compound, space group, theory, electronic contribution to the dielectric constant from r2SCAN
hexagonal Y2O2S, -, r²SCAN, 4.72
Hg2Zn2(SO4)3, C2/c, r²SCAN, 3.22
tetragonal Ba2WO5, #99, r²SCAN, 3.62
tetragonal MgInGaSe4, #82, r²SCAN, 6.08
tetragonal CdInAlTe4, #82, r²SCAN, 7.90
rhombohedral Ra2AcTaO6, #148, r²SCAN, 4.25
tetragonal NbVO2(PO4)2, #85, r²SCAN, 4.21
Al15AsO24, R3, r²SCAN, 3.34